First-principles data

Formula, Case, Method, Remark, Effective coordination number of Mg, Largest displacement of Mg from its ideal site [Å], Largest displacement of O from its ideal site [Å]
Sc_Mg + V_Mg co-doped rocksalt MgO (4 and 2 per 16 f.u.), "most stable of the configurations tested, unstressed C2/m structure", r²SCAN+rVV10, not checked against measurements, 5.8, 0.11, 0.23